| Crystal | Case | Method | Remark | d(C–O) at the transition state for the bond being cleaved [angstrom] | Rigid-slab imaginary frequency at the first-order saddle point, given as a positive number [cm⁻¹] | Total net Bader charge of the adsorbed species in the TS geometry [e] | ZPE correction to Ea,fwd [eV] |
|---|---|---|---|---|---|---|---|
| reaction Ti(CH3CH(CH3)O)* → TiO* + CH3CHCH3* on N/Ti-terminated TiN(100) | - | rev-vdW-DF2 | - | 2.08 | 357 | 0.05 | -0.12 |
| CO(a) → C(a) + O(a) over the Si/Ti-terminated Ti₅Si₃(0001) facet | - | rev-vdW-DF2 | the program warned about an electronic state | 1.89 | 208 | -2.25 | -0.07 |
| reaction COH* → OH* + C* on Al/Cu-terminated η2-CuAl(001) (axes b < c < a) | - | rev-vdW-DF2 | - | 1.92 | 280 | -2.03 | -0.04 |
| the reaction HCHO* → CH2* + O* on Rh(111) precovered with 11.9 F per nm² | 1.01 nm² cell | rev-vdW-DF2 | the barrier may be too high, as the path starts above the reactants' lowest state; the layer rearranges into a higher form than its reference, and a lower one may exist | 1.93 | 491 | -0.41 | -0.07 |